First-principles data

crystal; case; method; remark; log10(k_des/s⁻¹) at 200 °C; log10(k_des/s⁻¹) at 300 °C; log10(k_des/s⁻¹) at 400 °C
CH3CHNCH3 adsorbed on Al-terminated Ni2Al3(10-11); -; detailed balance with unit sticking on optB88-vdW//rev-vdW-DF2; the same calculation in rev-vdW-DF2 missed its lab check on binding energies; -6.5; -2.2; 0.8
Al(CH3)F2 adsorbed on Al/Ru-terminated RuAl(110); -; detailed balance with unit sticking on RPBE//rev-vdW-DF2; the same calculation in rev-vdW-DF2 missed its lab check on binding energies; 9.6; 11.0; 11.9
Ni(dmap)2 adsorbed on Al-terminated NiAl(100); dmap: 1-dimethylamino-2-propoxide; detailed balance with unit sticking on rev-vdW-DF2; "this method missed its lab check on binding energies; a bond is so stretched that an adsorbate may be little more than its pieces"; -42.0; -31.5; -24.1
CH2NH adsorbed on Al-terminated D023-ZrAl3(110); -; detailed balance with unit sticking on r²SCAN+rVV10//rev-vdW-DF2; the same calculation in rev-vdW-DF2 missed its lab check on binding energies; -2.0; 1.4; 3.8
CH2CCHNH2 adsorbed on θ-CuAl2(101) (Al/Cu-terminated); -; detailed balance with unit sticking on r²SCAN+rVV10//rev-vdW-DF2; the same calculation in rev-vdW-DF2 missed its lab check on binding energies; -8.5; -3.7; -0.3
SiH3Br on a C54 TiSi2(131) surface terminated by both Si and Ti atoms (indexed with a < b < c); -; detailed balance with unit sticking on RPBE//rev-vdW-DF2; "the same calculation in rev-vdW-DF2 missed its lab check on binding energies; some starts fell apart, so it may be short-lived"; 8.7; 10.0; 10.9
Rh(CH2CHCH2)3* on Rh(100); -; detailed balance with unit sticking on r²SCAN+rVV10//rev-vdW-DF2; "the same calculation in rev-vdW-DF2 missed its lab check on binding energies; a bond is so stretched that an adsorbate may be little more than its pieces"; -35.5; -26.2; -19.6
acetylacetonate complex Rh(acac)3 adsorbed at the Al/Rh-terminated (110) face of RhAl; acac: acetylacetonate; detailed balance with unit sticking on r²SCAN+rVV10//rev-vdW-DF2; the same calculation in rev-vdW-DF2 missed its lab check on binding energies; 0.5; 4.4; 7.1